Computed values

Formula; Method; Length of the reacting W–Br bond in the first reactant [Å]; Mayer bond order of the reacting W-Br bond in the first reactant; First reactant's Hirshfeld charge on tungsten [e]; Separation between the H and F atoms of the second reactant's reacting bond [Å]; Mayer's bond order for the reacting hydrogen-fluorine bond in the second-listed reactant
gas-phase proton-transfer reaction WBr4F + HF → WBr3F2 + HBr; ωB97X-D3(BJ); 2.37; 1.25; 0.51; 0.93; 0.97